Simulation summary

formula  space group  case  functional  remark  result
NiSeS  -  N dopant on a S site (NS) in a sheet, 12.5% N  DFT (PBEsol)  -  WF 5.08 eV
TiV2N  P4/nmm  neutral V-on-Ti antisite, 32-atom cell, from the pure elements  DFT-LDA  doubtful: it includes the strain energy of another functional's geometry  energy of formation 1.35 eV